Computed values

According to HSE06 ΔSCF on r²SCAN geometries, an In atom (with a share of the trapped electrons; neighbours O at 2.06, 2.31, 2.31 and 2.38 Å; nearest metal Zn at 2.86 Å; 1.63 Å from the defect) at an O vacancy (charge 0; the missing O was bonded to 3 In and 1 Zn; nearest metals Zn at 1.6 Å, In at 1.6 Å, In at 2.3 Å, In at 2.5 Å and Ga at 3.6 Å) in am-InGaZnO₄ (remark: not checked against measurements; a learned potential made the glass) has a core-level In 3d binding-energy shift (relative to its element's mean in the defect-free film) of 0.07 eV.